Computed values

| Crystal | System | Theory | Remark | Result |
|---|---|---|---|---|
| fcc-Cu(110) with post-deposition-annealed O, 3.7 atoms/nm² placed at random | arithmetic mean, n = 2 samples, simulation cell 108 Å² in area | r²SCAN | - | mean Cu-O bond length between added atoms and the substrate 1.92 Å |
| fcc Cu(100) with a thin melt-quenched SiO2 overlayer | 38×10¹⁴ atoms/cm² in the layer, 2-sample average, 102 Å² lateral cell | r²SCAN | a learned potential made the layer | mean Cu-O bond length between added atoms and the substrate 2.04 Å; mean Cu-Si bond length between added atoms and the substrate 2.68 Å |